DFT results

Calculations on La8IrRuZn6 intermetallic (Cmmm) (at 1 gigapascals) with DFT (r2SCAN) yield a longest distance from Ru to its first shell of neighbours of 3.144 Å and a change in volume of -1.607 %.

Calculations on RuNi3Cu4 intermetallic (Cmm2) with DFT-PBEsol yield a longest distance from Ru to its first shell of neighbours of 2.585 Å.

With hybrid DFT (HSE06), we obtain for Ru2As2TeSe (P-1) (at 6 gigapascals) a longest distance from Ru to its first shell of neighbours of 2.852 Å and a change in volume of -3.685 %.

With DFT (r2SCAN), we obtain for LaRuC2 (lanthanum ruthenium carbide) (Cmcm) a longest distance from Ru to its first shell of neighbours of 2.152 Å.

With DFT (r2SCAN), we obtain for SrRuO3 (Imma) a longest distance from Ru to its first shell of neighbours of 1.992 Å.

Calculations on Rh3Ru5 intermetallic (P2/m) (at 4 gigapascals) with DFT (r2SCAN) yield a longest distance from Ru to its first shell of neighbours of 2.684 Å and a change in volume of -1.221 %.

With DFT (r2SCAN), we obtain for Ir6NiRu intermetallic (Cmmm) a longest distance from Ru to its first shell of neighbours of 2.695 Å.

Calculations on Ru2CuAl6 intermetallic (C2/c) (ε_[010] = -1%, uniaxial) with DFT (r2SCAN) yield a longest distance from Ru to its first shell of neighbours of 2.521 Å and a mean transverse strain of 0.377 %.

With DFT-PBEsol, we obtain for CoRu5Sn6 intermetallic (C2/m) ((001)-plane biaxial strain: -1.2%) a longest distance from Ru to its first shell of neighbours of 2.891 Å and a strain normal to the (001) plane of 1.560 %.

With DFT (r2SCAN), we obtain for WRu3 (Imm2) (-3% uniaxial strain along [001]) a longest distance from Ru to its first shell of neighbours of 2.779 Å and a mean transverse strain of 0.873 %.

With DFT (r2SCAN), we obtain for RuAl2 intermetallic (Fddd) ((001)-plane biaxial strain: +1%) a longest distance from Ru to its first shell of neighbours of 2.750 Å and a strain normal to the (001) plane of -0.483 %.

With DFT (r2SCAN), we obtain for RuPd2NiSi4 (Pm) (+1% uniaxial strain along [010]) a longest distance from Ru to its first shell of neighbours of 2.508 Å and a mean transverse strain of -0.308 %.

Calculations on VNbWRu3 (P4mm) (+1.6% biaxial strain in the (001) plane) with DFT (r2SCAN) (remark: doubtful) yield a longest distance from Ru to its first shell of neighbours of 2.964 Å.